Calculated properties

crystal  symmetry  case  method  result
BaRuCl6  C2/c  -  r2SCAN+rVV10  distance to the next valence band of its spin 0.03 eV
rhombohedral ZnCr2GeO6  R3  -  r2SCAN+U  gap slope with pressure 14.2 meV/GPa; calculated gap slope with log volume -3.09 eV; calculated least direct gap slope with log volume -3.14 eV; log moment slope with log volume 0.16; hydrostatic bulk modulus 217 GPa
monoclinic Sc4Se5S  C2/m  -  DFT-r2SCAN  interband ε2 (0.5 eV) 0.08; interband ε2 (0.75 eV) 0.11; interband ε2 (1 eV) 0.06; interband ε2 (1.25 eV) 0.05; interband ε2 (1.5 eV) 0.12; interband ε2 (2 eV) 1.7
Hf2ON2  P1  -  DFT-r2SCAN  hole mass (at 15° from the normal to the ab plane) 1.6 m_e; hole mass (at 14° from [1−10]) 2.1 m_e; hole mass (at 4° from [110]) 5.8 m_e
monoclinic Ac4FeOS6  Cm  -  DFT-r2SCAN  electrons per atom (filled shells, O 2p) 4.6; band centre from the valence band top (filled shells, O 2p) -3.74 eV; electrons per atom (filled shells, S 3p) 4.6; band centre from the valence band top (filled shells, S 3p) -2.57 eV
rhombohedral BiMgCo3O8  R-3m  -  r2SCAN + spin-orbit coupling  r2SCAN gap with the coupling 0.21 eV
PdPt2Cu2  Cmmm  -  DFT-r2SCAN  states at the Fermi level per eV per atom of its element (Pd 4d) 0.58; states at the Fermi level per eV per atom of its element (Pt 5d) 0.95; states at the Fermi level per eV per atom of its element (Cu 3d) 0.33
orthorhombic CaIrSi2  Cmcm  -  DFT-r2SCAN  volume 18 Å³/atom
orthorhombic LiNiU2S5  Cmc2_1  -  DFT-r2SCAN  sizes of spin moments (with spin-orbit coupling, Ni) 0.92 μB; sizes of spin moments (with spin-orbit coupling, U) 1.93 μB
MnNiCuAl  F-43m  -  DFT-r2SCAN  unscreened plasma energy of free electrons 6.94 eV; lowest plasmon 15.69 eV; plasmonic quality −ε1/ε2 at 633 nm 0.23; sunlight absorbed by an opaque piece 36 %; daylight through a 10 nm film 38 %; mean interband ε2 from 800 to 2500 nm 14
Cs2AgSbCl6 double perovskite  Fm-3m  121Sb Mössbauer spectrum  r2SCAN+rVV10  isomer shift against InSb (Sb) -10.32 mm/s; quadrupole coupling (Sb) 0.00 mm/s
YSbTe  I4/mmm  -  r2SCAN+rVV10  formation energy -1.3 eV/atom
orthorhombic BeInPO4  Pna2_1  -  DFT-r2SCAN  calculated least direct gap 3.11 eV
triclinic KMnSe2  P-1  -  r2SCAN+rVV10  electron effective mass 2.80 m_e
CuCoAlSe4  P4122  -  DFT-r2SCAN  mean Bader charge (Cu) 0.48 e; mean Bader charge (Co) 0.61 e; mean Bader charge (Al) 2.22 e; mean Bader charge (Se) -0.83 e
orthorhombic NiPt6Ge  Fmmm  -  DFT-r2SCAN  quadrupole coupling size (Ge) 13.4 MHz; highest NQR line (Ge) 2.18 MHz